{"compound": "K₂TaBiS₆ (potassium tantalum bismuth sulfide)", "space_group": "#123", "system": "constrained to the K₂TaNbS₆ lattice", "method": "LDA", "mean nearest-neighbour distance [angstrom]": 2.550, "average Bi-site bond length (6 nearest neighbors) [angstrom]": 2.426}
{"compound": "SnGeIn₂Te₅", "space_group": "#160", "system": "constrained to the SnGeBi₂Te₅ lattice", "method": "rev-vdW-DF2", "mean nearest-neighbour distance [angstrom]": 2.972, "average In-site bond length (6 nearest neighbors) [angstrom]": 3.077}
{"compound": "InGaAl₄N₆ (indium gallium aluminum nitride)", "space_group": "#156", "system": "+2.4% equibiaxial strain in (112̄0), other strain components zero", "method": "PBEsol", "mean nearest-neighbour distance [angstrom]": 1.946, "shortest Al–X distance (X in the first shell) [angstrom]": 1.908, "d_max from Al to its first coordination shell [angstrom]": 1.966}
{"compound": "cinnabar-phase cadmium telluride", "system": "+1.5% equibiaxial strain in (0001), other strain components zero", "method": "PBE", "mean nearest-neighbour distance [angstrom]": 2.910, "shortest Te–X distance (X in the first shell) [angstrom]": 2.910, "d_max from Te to its first coordination shell [angstrom]": 2.917}
{"compound": "Ga₄SeS₃", "space_group": "#156", "system": "+1.5% equibiaxial strain in (0001), other strain components zero", "method": "PBE+D3(BJ)", "mean nearest-neighbour distance [angstrom]": 2.403, "shortest S–X distance (X in the first shell) [angstrom]": 2.382, "d_max from S to its first coordination shell [angstrom]": 2.385}
{"compound": "NaGaSe₂ (sodium gallium selenide)", "space_group": "#140", "system": "constrained to the NaGaTe₂ lattice", "method": "PBEsol", "mean nearest-neighbour distance [angstrom]": 2.707, "average Se-site bond length (2 nearest neighbors) [angstrom]": 2.485}
{"compound": "In₅P₂As₂Sb", "space_group": "#44", "system": "+3% equibiaxial strain in (001), other strain components zero", "method": "PBE", "mean nearest-neighbour distance [angstrom]": 2.686, "shortest P–X distance (X in the first shell) [angstrom]": 2.630, "d_max from P to its first coordination shell [angstrom]": 2.686}
{"compound": "Ge3Si3N8", "space_group": "Imm2", "system": "+0.75% shear strain between [001] and [010]", "method": "PBE", "mean nearest-neighbour distance [angstrom]": 1.870, "shortest N–X distance (X in the first shell) [angstrom]": 1.804, "d_max from N to its first coordination shell [angstrom]": 2.016}
{"compound": "HgZnPI", "space_group": "#25", "system": "+2% equibiaxial strain in (001), other strain components zero", "method": "PBEsol", "mean nearest-neighbour distance [angstrom]": 2.493, "shortest Zn–X distance (X in the first shell) [angstrom]": 2.349, "d_max from Zn to its first coordination shell [angstrom]": 2.349}
{"compound": "TiAs2S6", "space_group": "Fdd2", "system": "on the lattice of TiP2S6", "method": "PBE", "mean nearest-neighbour distance [angstrom]": 2.200, "average As-site bond length (4 nearest neighbors) [angstrom]": 2.244}
{"compound": "Sc₃In₂AlN₆ (scandium indium aluminum nitride)", "space_group": "#12", "system": "-2.4% equibiaxial strain in (001), other strain components zero", "method": "PBEsol", "mean nearest-neighbour distance [angstrom]": 2.151, "shortest N–X distance (X in the first shell) [angstrom]": 2.080, "d_max from N to its first coordination shell [angstrom]": 2.324}
{"compound": "SnS", "system": "sheet", "method": "PBEsol", "mean nearest-neighbour distance [angstrom]": 2.556, "thickness between the outermost atoms [angstrom]": 2.844, "a-axis length [angstrom]": 4.035, "unit-cell parameter b [angstrom]": 4.086, "average Sn-site bond length (3 nearest neighbors) [angstrom]": 2.701}
{"compound": "CsRbAuInCl₆", "space_group": "#216", "system": "constrained to the CsRbAgInCl₆ lattice", "method": "PBEsol", "mean nearest-neighbour distance [angstrom]": 2.771, "average Au-site bond length (6 nearest neighbors) [angstrom]": 2.629}
{"compound": "Cd₆S₃SeTe₂", "space_group": "#156", "system": "+3% equibiaxial strain in (112̄0), other strain components zero", "method": "LDA", "mean nearest-neighbour distance [angstrom]": 2.610, "shortest Se–X distance (X in the first shell) [angstrom]": 2.649, "d_max from Se to its first coordination shell [angstrom]": 2.663}
{"compound": "Y₄InN₅ (yttrium indium nitride)", "space_group": "#166", "system": "constrained to the Sc₄InN₅ lattice", "method": "PBEsol", "mean nearest-neighbour distance [angstrom]": 2.249, "average Y-site bond length (6 nearest neighbors) [angstrom]": 2.265}
{"compound": "HfSnTe₃S", "space_group": "#6", "system": "+3% shear, axes [010] and [100]", "method": "r²SCAN+D3(BJ)", "mean nearest-neighbour distance [angstrom]": 2.717, "shortest Sn–X distance (X in the first shell) [angstrom]": 2.812, "d_max from Sn to its first coordination shell [angstrom]": 3.320}